Computed values

- ordered HgSe₀.₅Te₀.₅ (space group P3m1), keeping the Cd₂SeTe lattice: PET-OMat-S (machine-learned potential) C44 10.66 GPa, ν_VRH 0.360, longitudinal wave speed c_L in a polycrystal 2.754 km/s, S-wave velocity of the polycrystalline material 1.287 km/s, Debye temperature from elastic wave velocities 134.4 K
- chalcopyrite magnesium silicon diphosphide, uniaxial [001] strain of -0.8%: GGA-PBEsol lowest Γ-point phonon frequency excluding acoustic modes (imaginary reported as negative) 114.7 1/cm
- Mo₃NbTa (space group R3m), uniaxial [1-100] strain of +2.4%: GGA-PBE density of states N(E) averaged over approximately E_F ± 0.2 eV 0.541 states/eV per atom, strain energy per atom 6.072 meV atom⁻¹, longitudinal stress in uniaxial tension (+) or compression (−) 5.022 GPa
- Hf4S7Se (space group P3m1), -1.5% biaxial strain in the (0001) plane: r2SCAN+rVV10 cell volume per atom 22.1 Å3/atom
- Zn₃AuNi₃Pt (space group P-4m2): PET-OMat-S (machine-learned potential) G_H 48.13 GPa, Hill-averaged Young's modulus 130.9 GPa, C11 196.8 GPa, C12 137.9 GPa, C13 137.0 GPa, C33 190.4 GPa
- Sr2TiPbO6 (space group Amm2), on the lattice of Ba2TiPbO6: r²SCAN computed energy band gap 1.06 eV
- Pt₉LaMg₂ (space group R-3m): GGA-PBEsol density of states N(E) averaged over approximately E_F ± 0.4 eV 0.636 states/eV per atom
- VZrSi₂ (space group Pmmm): optB88-vdW density of states N(E) averaged over approximately E_F ± 0.2 eV 0.733 states/eV per atom, average Fermi velocity 3.782 10⁵ m/s